* inward hopping of N atoms at the IrAl(110) surface with Al/Ir termination, θ_N = 5.9 nm⁻² (3 atoms/cell), least-bound atom, IS: lowest subsurface minimum at depth ≤ 2.15 Å, FS: lowest minimum at depth 2.15–4.3 Å, rest of the adlayer still adsorbed: BEEF-vdW + harmonic transition-state theory on rescaled rev-vdW-DF2 geometries and vibrations (remark: not checked against measurements; the layer reconstructs the surface, and other reconstructions may be lower) base-10 logarithm of the rate constant in s⁻¹ at 200 °C -11.2, base-10 logarithm of the rate constant in s⁻¹ at 300 °C -7.0, base-10 logarithm of the rate constant in s⁻¹ at 400 °C -4.1
* fluorinated anatase TiO2(001) slab with 4.7 terminal F nm⁻², in which 0.8 O nm⁻² have been exchanged, each for 2 F, reaction O(surface) + F2(g) → 2 F(surface) + 1/2 O2(g), 1.28 nm² surface cell: HSE06//r2SCAN+rVV10 (remark: not checked against measurements; a rebuilt layer, which a real surface needn't reach) mean energy change of the reaction on going from zero to this coverage -4.34 eV
* ordered Mg0.75Cd0.25Te (space group P-43m), titanium-on-magnesium substitution (Ti_Mg), chemically ordered alloy: HSE06 (remark: this method missed its lab check on levels) ZPL (e⁻ capture at q = +1) 1.65 eV, relaxation energy for electron capture in charge state +1 0.31 eV, average phonon energy ⟨ħω⟩ for electron trapping at a defect of charge +1 22 meV, Huang–Rhys factor (lower bound) for electron capture in the +1 charge state 14.0, classical energy barrier to non-radiative electron capture by the defect in charge state +1 1.43 eV, PL band maximum ħω_max for radiative capture of a CBM electron in charge state +1 1.34 eV
* chlorinated monoclinic HfO2(-111), with 2.3 terminal Cl and 6.9 bridging Cl per nm², recoil ejection of O from the surface, kick along the outward normal to the O atom, which has 4 O-Hf bonds to the surface and lies 3.14 Å below the highest atom, 1.31 nm² cell at 0 K, one trajectory after a recoil of 13.65 eV: r2SCAN molecular dynamics sphere-integrated magnetic moment on the O after 96.44 fs 1.54 Bohr magnetons